r2SCAN+rVV10//rev-vdW-DF2 gives the reaction Al(N(CH3)2)I2* → Al(N(CH3)2)I* + I* on Al-terminated D023-ZrAl3(110) (remark: the same calculation in rev-vdW-DF2 missed its lab check; no saddle was found on the path; the top lies below the separated reactants or products) a forward barrier on the proposed reaction coordinate, measured from the adsorbed reactant of -0.05 eV and an apparent barrier along the proposed path, referenced to the gas-phase reactant of -3.01 eV.

optB88-vdW//rev-vdW-DF2 gives the reaction Ru(C6H6)(chd)* → Ru(C6H6)* + chd* on Al-terminated RuAl(100) precovered with 14.9 Al per nm² (1.61 nm² cell, chd: 1,3-cyclohexadiene) (remark: the same calculation in rev-vdW-DF2 missed its lab check on clean surfaces' barriers; the barrier may be too high, as the path starts above the reactants' lowest state; the layer is metastable; no saddle, and the path may rise further) a forward barrier on the proposed reaction coordinate, measured from the adsorbed reactant of 3.11 eV and an apparent barrier along the proposed path, referenced to the gas-phase reactant of 2.14 eV.

rev-vdW-DF2 gives the reaction Al(acac)Cl2* → Al(acac)Cl* + Cl* on Al/Cu-terminated θ-CuAl2(101) (acac: acetylacetonate) (remark: this method missed its lab check; no saddle, as the path falls straight to the products; the top lies below the separated reactants or products) a forward barrier on the proposed reaction coordinate, measured from the adsorbed reactant of -0.01 eV and an apparent barrier along the proposed path, referenced to the gas-phase reactant of -1.11 eV.